{"compound": "an isolated pair of neutral Li and Hf atoms", "system": "lowest electronic state found, head-on collision, by centre-of-mass energy", "method": "scalar-relativistic PBE0", "remark": "not checked against measurements; lacks spin-orbit coupling, which matters here", "turning-point distance for a collision energy of 1 eV [Å]": 1.912, "turning-point distance for a collision energy of 3 eV [Å]": 1.613, "turning-point distance for a collision energy of 10 eV [Å]": 1.273, "turning-point distance for a collision energy of 30 eV [Å]": 1.012, "turning-point distance for a collision energy of 100 eV [Å]": 0.742}
{"compound": "an isolated pair of neutral N and Cd atoms", "system": "lowest electronic state found, head-on collision, by centre-of-mass energy", "method": "scalar-relativistic r2SCAN", "remark": "not checked against measurements", "turning-point distance for a collision energy of 1 eV [Å]": 1.784, "turning-point distance for a collision energy of 3 eV [Å]": 1.589, "turning-point distance for a collision energy of 10 eV [Å]": 1.353, "turning-point distance for a collision energy of 30 eV [Å]": 1.117, "turning-point distance for a collision energy of 100 eV [Å]": 0.856, "turning-point distance for a collision energy of 300 eV [Å]": 0.644}
{"compound": "an isolated pair of neutral Br and La atoms", "system": "lowest electronic state found, head-on collision, by centre-of-mass energy", "method": "scalar-relativistic MP2", "remark": "not checked against measurements", "turning-point distance for a collision energy of 1 eV [Å]": 1.996, "turning-point distance for a collision energy of 3 eV [Å]": 1.928, "turning-point distance for a collision energy of 10 eV [Å]": 1.772, "turning-point distance for a collision energy of 30 eV [Å]": 1.548, "turning-point distance for a collision energy of 100 eV [Å]": 1.239, "turning-point distance for a collision energy of 300 eV [Å]": 0.947}
{"compound": "an isolated pair of neutral Nb and Tl atoms", "system": "lowest electronic state found, head-on collision, by centre-of-mass energy", "method": "scalar-relativistic PBE0", "remark": "not checked against measurements", "turning-point distance for a collision energy of 300 eV [Å]": 0.985, "turning-point distance for a collision energy of 1000 eV [Å]": 0.739, "turning-point distance for a collision energy of 3000 eV [Å]": 0.538}